{"formula": "rhombohedral Cd1 Pb4 S3 Se2", "sg": "No. 160", "xc": "DFT-PBEsol", "formation energy [eV atom⁻¹]": -0.54}
{"formula": "cubic zirconium ruthenium iron silicide (ZrRuFeSi)", "sg": "No. 216", "xc": "optPBE-vdW", "formation energy [eV atom⁻¹]": -0.54}
{"formula": "cubic lead erbium niobium oxide (Pb2ErNbO6)", "sg": "No. 225", "xc": "DFT-r2SCAN", "formation energy [eV atom⁻¹]": -2.43}
{"formula": "rhombohedral yttrium scandium oxide (YSc3O6)", "sg": "No. 148", "xc": "RPA@r2SCAN", "formation energy [eV atom⁻¹]": -3.76}
{"formula": "triclinic C10H7Sb3", "sg": "No. 2", "xc": "r2SCAN+D3(BJ)", "formation energy [eV atom⁻¹]": 0.34}
{"formula": "monoclinic lead magnesium selenide (PbMgSe2)", "sg": "No. 8", "xc": "PET-OMat-S (machine-learned potential)", "formation energy [eV atom⁻¹]": -0.85}
{"formula": "PbHg2Te3", "sg": "P-3m1", "xc": "DFT-PBEsol", "formation energy [eV atom⁻¹]": -0.15}
{"formula": "SbAsTe3", "sg": "C2/m", "xc": "BEEF-vdW", "formation energy [eV atom⁻¹]": -0.04}
{"formula": "TaCo2", "sg": "I4/mmm", "xc": "vdW-DF-cx", "remark": "doubtful: it includes the strain energy of another functional's geometry", "formation energy [eV atom⁻¹]": -0.05}
{"formula": "orthorhombic sodium gold arsenide (NaAu2As)", "sg": "No. 63", "xc": "DFT-r2SCAN", "formation energy [eV atom⁻¹]": -0.32}
{"formula": "trigonal rubidium cadmium bismuth bromide (RbCdBiBr6)", "sg": "No. 149", "xc": "TM", "formation energy [eV atom⁻¹]": -1.21}
{"formula": "rhombohedral iron antimonide (Fe2Sb3)", "sg": "No. 167", "xc": "SevenNet-0 (machine-learned potential)", "remark": "doubtful: it relaxed to a cell whose proportions differ from the given one's by over 8%", "formation energy [eV atom⁻¹]": -0.06}
{"formula": "BaLa2FeO6", "sg": "R-3", "xc": "DFT-PBEsol", "formation energy [eV atom⁻¹]": -2.61}
{"formula": "orthorhombic Al2 As1 Ga2 N2 P1", "sg": "No. 38", "case": "Amm2 ordered phase, 50% dissimilar pairs", "xc": "TPSS", "remark": "doubtful: it includes the strain energy of another functional's geometry", "formation energy [eV atom⁻¹]": -0.43}
{"formula": "Ta2Ti3Si4", "sg": "P21/c", "xc": "PET-OMAD-S (machine-learned potential)", "formation energy [eV atom⁻¹]": -0.79}
{"formula": "Ni2Pd2Sn3", "sg": "Amm2", "xc": "DFT (LDA)", "formation energy [eV atom⁻¹]": -0.25}